{"compound": "WSi2", "space_group": "I4/mmm, no. 139", "system": "silicon self-interstitial (Si_i)", "method": "PBEsol + transition-state theory with r2SCAN vibrations", "remark": "the same calculation in r2SCAN missed its lab check on diffusion in compounds", "log10 of the defect's own diffusion coefficient in cm²/s at 300 °C (along c)": -21.7}
{"compound": "CoCp2 adsorbed on bare Pd(111)", "system": "molecular adsorption, coverage 0.95 nm⁻²", "method": "rev-vdW-DF2", "remark": "partly dissociated, with a bond stretched by over 18%", "shortest bond from adsorbate Co to surface Pd [Å]": 2.39}
{"compound": "amorphous phase of In-Ga-Zn-O with 5:1:6 cation stoichiometry", "system": "Zn atom (bonded to 3 O; to 4 O without the defect; 1.66 Å from the defect) at an O vacancy (charge 0; the missing O was bonded to 1 In, 1 Ga and 2 Zn; nearest metals Ga at 1.4 Å, Zn at 1.6 Å, Zn at 1.7 Å, In at 2.7 Å and Zn at 3.3 Å)", "method": "HSE06 on r2SCAN geometries", "remark": "such values missed their lab check; a learned potential made the glass", "quadrupole coupling C_Q of ⁶⁷Zn [MHz]": 14.8}
{"compound": "MgZnO2 in space group Pmc2₁ doped to 1.3×10²¹ cm⁻³ with Nb on the Zn sublattice (6.25% of sites)", "system": "ordered alloy, neutral dopants in a periodic supercell, undoped r2SCAN lattice parameters, without SOC", "method": "HSE06 on r2SCAN geometries", "remark": "not checked against measurements", "Fermi level above the conduction band edge (undoped host with as many electrons in jellium) [eV]": 1.144}
{"compound": "Ru", "space_group": "P63/mmc, no. 194", "system": "decohesion at a (0001) layer of nickel atoms substituting for ruthenium, Ni coverage 3.95 atoms nm⁻² or 1 per 4 primitive 1×1 cells, no net cell charge, cleavage through a 2.13 Å interlayer gap", "method": "PBEsol on rescaled r2SCAN geometries", "remark": "the same calculation in r2SCAN missed its lab check", "change in the relaxed work of separation per Ni atom (its segregation energy from the crystal to the new surface, negative if it embrittles) [eV]": -0.57, "relative change in the relaxed work of separation (from the pure crystal's) [%]": -6.0}
{"compound": "WO3(001) (monoclinic, clean surface)", "system": "ordered monolayer of the thiol C7H8S (R-SH → RS* + H*, R = benzyl, H* on a surface anion)", "method": "BEEF-vdW on rev-vdW-DF2 geometries", "remark": "this kind of calculation missed its lab check; at one density or more, protons moved, so the layer isn't quite the equation's product", "packing density with the lowest energy per molecule (out of 1.84 and 3.69) [molecules/nm²]": 3.69}
{"compound": "aqueous conversion of [Mn(C4H3O6)(H2O)3]⁻ (octahedral, sextet, ligand bound by 1 alcohol O and 2 carboxyl O, protonated at alcohol O) to [Mn(C4H4O6)(OH)(H2O)3]⁻ (octahedral, sextet, ligand bound by 2 carboxyl O, protonated at alcohol O ×2)", "system": "balanced by liquid water; ligand, in any protonation state: L-tartrate", "method": "LC-ωPBE-D3(BJ)/SMD//B3LYP-D4 with no outer waters", "remark": "not checked against measurements", "standard Gibbs energy change at 25 °C [kJ/mol]": 11.8}
{"compound": "the reaction Al(N(CH3)2)2(Cp)* → Al(N(CH3)2)2* + (Cp)* on Al/Cu-terminated η2-CuAl(001) (axes b < c < a)", "method": "rev-vdW-DF2", "remark": "the barrier may be too low, as DFT didn't follow the whole path", "Al-C distance in the transition state (breaking bond) [Å]": 2.93, "magnitude of the transition state's imaginary frequency (rigid slab) [cm-1]": 27, "net Bader charge on the adsorbate in the transition state [e]": -0.62, "zero-point correction to the forward barrier [eV]": -0.02}